{"compound": "ordered FrCl₀.₂₅Br₀.₇₅", "space_group": "Pm-3m", "system": "neutral Br self-interstitial (Brᵢ), 32-atom cell", "method": "r²SCAN+D3(BJ)-ATM", "total spin magnetic moment of the cell [μB]": 1, "maximum site-projected spin moment [μB]": 0.444}
{"compound": "Sc₃CoIn₂", "space_group": "P4/mmm", "system": "neutral Co self-interstitial (Coᵢ), 24-atom cell, from the pure elements", "method": "PBEsol", "defect formation energy [eV]": 1.4}
{"compound": "Zr₃CuAl₃Ge₂", "space_group": "P-62m", "system": "Si-for-Ge substitution (Si_Ge), 1 in 6", "method": "PBEsol", "density of electronic states g(E) within roughly 0.4 eV on either side of the Fermi level [states/eV per atom]": 0.377}
{"compound": "BaSrPdAg", "space_group": "F-43m", "system": "Cd-for-Ag substitution (Cd_Ag), 1 in 8", "method": "PET-OMat-S (machine-learned potential)", "substitutional energy [eV]": 0.1}